Simulation summary

Crystal & Space group & System & Functional & Remark & Average electron effective mass [m_0] & measured \\
\hline
tetragonal AgPN$_2$ & I-42d & - & GGA-PBEsol & - & 0.46 & - \\
monoclinic SrMgO$_4$ & C2 & - & r2SCAN meta-GGA & - & 1.48 & - \\
Ga2AlInPAs3 & Pm & 1 + 1 superlattice & TASK & doubtful & 0.17 & - \\
NaYbSe2 & P63/mmc & - & r2SCAN meta-GGA & - & 0.51 & - \\
monoclinic Cs$_2$LaScCd$_2$S$_6$ & C2/m & 1 + 1 superlattice & AM05 & doubtful & 1.25 & - \\
trigonal SnPbMg$_2$Se$_2$Te$_2$ & P3m1 & 2 + 2 superlattice & GGA-PBEsol & - & 0.33 & - \\
monoclinic LiHg$_2$InSe$_2$S$_2$ & C2 & 1 + 1 superlattice & AM05 & - & 0.12 & - \\
tetragonal indium phosphide & P4$_2$/mnm & - & r2SCAN meta-GGA & - & 0.09 & InP (cubic, F-43m): electron mass 0.08 m_e \\
orthorhombic Mg$_3$ZnSe$_2$Te$_2$ & Pmm2 & - & r2SCAN meta-GGA & - & 0.21 & - \\
Ag2AlGaS4 & P2221 & 2 + 2 superlattice & EV93 & - & 0.25 & - \\
Cu2C2N2SeS & Pm & 1 + 1 superlattice & DFT-LDA & - & 0.46 & - \\
trigonal Mg$_2$HgAs$_2$ & P3m1 & - & r2SCAN meta-GGA & doubtful: the gap is so narrow that the bands may be inverted & 0.19 & - \\
rhombohedral ZnCdGa$_2$O$_5$ & R3m & 1 + 1 superlattice & r2SCAN meta-GGA & - & 0.20 & - \\
hexagonal KAuAl$_2$O$_4$ & P-6m2 & 1 + 1 superlattice & HLE17 & - & 1.11 & - \\
monoclinic K$_2$AlInSb$_2$ & Cm & 3 + 3 superlattice & HSE06 hybrid DFT & - & 0.24 & - \\
tetragonal ordered InBr$_{0.5}$Cl$_{0.5}$ & P4/mmm & 1 + 1 superlattice & GGA-PBEsol & - & 0.28 & - \\